Crystal  Symmetry  Functional  Maximum local moment m$_{max}$ [μ_B]  Volume magnetization μ$_{0M}$ [T]  Absolute value of the spin polarization at E$_{F}$ [%]  Lowest energy among non-FM spin configurations, referenced to FM [meV per magnetic atom]
La9Ni5O19  Pmma  r2SCAN meta-GGA  1.47  0.00  0.00  -74